Computed values

We ran r2SCAN meta-GGA on Co1 Mn2 Sn1 [#44] (remark: metallic, and in good metals electrons carry most of the heat) and found that its Pugh's ductility index (B/G) is 2.40, its longitudinal wave velocity is 4.47 km s⁻¹, its transverse speed of sound is 2.31 km s⁻¹, its mean sound speed is 2.59 km s⁻¹, its Debye temperature is 312 K and its minimum lattice thermal conductivity is 0.83 W/(m·K).